Calculated properties

* carbon (space group No. 227), sulfur substitutional neighboring a sulfur substitutional, charge +1, spin 1/2, about C2h symmetry, nucleus: S with 3 C at 1.67 to 1.73 Å and 1 S at 1.70 Å, part of the defect and with the most spin, mean of 2 alike: r2SCAN on HSE06 geometries (remark: the isotropic part lacks core polarization) isotropic ³³S hyperfine constant -5.59 MHz, b(³³S) [A∥ = a + 2b] 8.25 MHz